SiO₂ (amorphous, surface OH: 4.1 nm⁻²), band of the bend of OH bonded to Si (mixed with the motion of the slab's own bonds; the lower in wavenumber of 2 such; one mode per cell) at the reacting site before the step O-H* + SiMe3Cl → O-SiMe2Cl* + CH4, computational cell 1.5 nm² in area | rev-vdW-DF2 (remark: such values missed their lab check in r2SCAN+rVV10; one small patch, and a learned potential made the glass; less sure, as it couples to atoms that were held) | harm. freq. 817 cm-1